{"formula": "AlGa2Te3", "sg": "C2/m", "case": "wavelength: 405", "xc": "HSE06 with independent particles", "absorption coefficient at 405 nm on HSE06's bands [per μm]": 13.00, "electronic permittivity by independent particles on HSE06's bands": 7.87}